Simulation summary

* (101) surface of α-cristobalite SiO2 with 4.9 Q³ silanols per nm², reaction O-H* + Ta(NtBu)(NMe2)3 → O-Ta(NtBu)(NMe2)2* + HNMe2 (first ligand exchange), 1.63 nm² supercell: transition-state theory on HSE06-D3(BJ)//r2SCAN+rVV10 (remark: r2SCAN+rVV10 missed its lab check on barriers; a barrierless path may exist; a lower path may exist) log10 of the rate constant of crossing the barrier in s⁻¹ (from the adsorbed state, 100 °C) 11.3, log10 of the rate constant of crossing the barrier in s⁻¹ (from the adsorbed state, 200 °C) 11.5, log10 of the rate constant of crossing the barrier in s⁻¹ (from the adsorbed state, 300 °C) 11.7, log10 of the rate constant of crossing the barrier in s⁻¹ (from the adsorbed state, 400 °C) 11.8
* otherwise H-passivated Ge(001)-2×1 surface, reaction SnH2* → Sn* + H2(g) (elimination from an adsorbed fragment; the group's H leaves with one of its own H atoms) bridging neighbouring atoms of two dimers in one row (Ge and Ge), 2.56 nm² surface cell: transition-state theory on RPBE//r2SCAN+rVV10 (remark: not checked against measurements) log10 of the rate constant of crossing the barrier in s⁻¹ (300 °C) 1.0, log10 of the rate constant of crossing the barrier in s⁻¹ (400 °C) 2.9, log10 of the rate constant of crossing the barrier in s⁻¹ (500 °C) 4.3
* Ta(110) with 0.8 Cl per nm² on its terrace, etch step *TaCl + *Cl → TaCl2(g) (the Ta is an adatom, and takes Cl from the terrace), 1.23 nm² cell: transition-state theory on RPBE//r2SCAN+rVV10 (remark: not checked against measurements; a higher saddle may lie on the way; its electronic state is in doubt; the products lie above the transition state) log10 of the rate constant of crossing the barrier in s⁻¹ (25 °C) 8.0, log10 of the rate constant of crossing the barrier in s⁻¹ (250 °C) 10.0, log10 of the rate constant of crossing the barrier in s⁻¹ (600 °C) 11.0
* bare InN(11-20), reaction Ga(C2H5)3(g) → Ga(C2H5)2* + C2H5* (dissociative adsorption; Ga(C2H5)2 goes to the N atom and C2H5 to the In atom) at two bonded surface atoms (bare In and bare N), 1.40 nm² surface cell: transition-state theory on rev-vdW-DF2//r2SCAN+rVV10 (remark: r2SCAN+rVV10 missed its lab check on barriers) log10 of the rate constant of crossing the barrier in s⁻¹ (from the adsorbed state, 400 °C) 10.9, log10 of the rate constant of crossing the barrier in s⁻¹ (from the adsorbed state, 550 °C) 11.3, log10 of the rate constant of crossing the barrier in s⁻¹ (from the adsorbed state, 700 °C) 11.5
* β-Si3N4(0001) surface with 6.0 NH2 groups and 6.0 NH groups per nm², etch step (*N)2(*NH)HfF + HF(g) + H2O(g) → (*N)2HfF2···*NH2 + H2O(g) (HF adding across the Hf-N back bond (to *NH), with H2O as the proton's relay; Hf in place of the reacting Si atom; the site also has a dative bond to *NH), 1.50 nm² surface cell: transition-state theory on rev-vdW-DF2//r2SCAN+rVV10 (remark: r2SCAN+rVV10 missed its lab check on barriers) log10 of the rate constant of crossing the barrier in s⁻¹ (from the adsorbed state, 25 °C) 3.2, log10 of the rate constant of crossing the barrier in s⁻¹ (from the adsorbed state, 250 °C) 7.5, log10 of the rate constant of crossing the barrier in s⁻¹ (from the adsorbed state, 600 °C) 9.8
* clean Si(001)-2x1, reaction SiH2Cl2(g) → SiHCl2* + H* (dissociative adsorption) at neighbouring atoms of two dimers in one row (bare Si and bare Si), 2.36 nm² surface cell: transition-state theory on rev-vdW-DF2//r2SCAN+rVV10 (remark: r2SCAN+rVV10 missed its lab check on barriers; the path was followed in a higher electronic state) log10 of the rate constant of crossing the barrier in s⁻¹ (from the adsorbed state, 400 °C) 9.4, log10 of the rate constant of crossing the barrier in s⁻¹ (from the adsorbed state, 600 °C) 10.0
* otherwise H-covered Si(110), reaction Cl* + H* → HCl(g) (recombinative desorption) at two top atoms that face each other across a trough (Si-Cl and Ge-H), 1.25 nm² cell: transition-state theory on r2SCAN+rVV10 (remark: this method missed its lab check on barriers; the products lie above the transition state) log10 of the rate constant of crossing the barrier in s⁻¹ (400 °C) -5.7, log10 of the rate constant of crossing the barrier in s⁻¹ (600 °C) -1.2, log10 of the rate constant of crossing the barrier in s⁻¹ (800 °C) 1.7, log10 of the rate constant of crossing the barrier in s⁻¹ (1000 °C) 3.7